GGA-PBEsol predicts that Fe3Pt2Ni3 in P4mm (-1.5% uniaxial strain along [110]) has a cell length a of 3.593 Å, a cell length c of 7.422 Å, a theoretical density of 12.72 g/cm^3, an average nearest-neighbor distance of 2.518 Å, a shortest center-to-vertex distance in the Fe coordination polyhedron of 2.511 Å and a longest Fe bond length in the first coordination shell of 2.681 Å. GGA-PBEsol predicts that Sr2Hg4CdIn in R-3m, rhombohedral (+0.8% uniaxial strain along [1-100]) has a cell length a of 5.248 Å, a cell length c of 25.67 Å, a theoretical density of 9.859 g/cm^3, an average nearest-neighbor distance of 3.175 Å, a shortest center-to-vertex distance in the In coordination polyhedron of 3.209 Å and a longest In bond length in the first coordination shell of 3.712 Å.